DFT results

With r²SCAN on HSE06 geometries, we obtain for the C–Ga complex (C_N–Ga_Al) in AlN (charge +1, spin 1, about C1 symmetry, nucleus: N with 3 Al at 1.89 to 1.90 Å and 1 Ga at 1.94 Å, 3.11 Å from the atom with the most spin) a quadrupole coupling eQVzz/h of ¹⁴N of 1.46 MHz and a net spin on the atom (in its Voronoi cell) of 0.083 electrons.